Calculated properties

Calculations on AgAl3S5 in P3m1 with r²SCANh yield a net moment of 0.00 μB/atom.